| Compound | Space group | Functional | Remark | Configurational energy (I4mm ordering taken as zero) [meV/atom] |
|---|---|---|---|---|
| KRb3Li4Te4 | P-1 | HISS | doubtful: it includes the strain energy of another functional's geometry | -0.286 |
| LaSnO2Br | Fmm2 | DFT (r2SCAN) | - | -1.819 |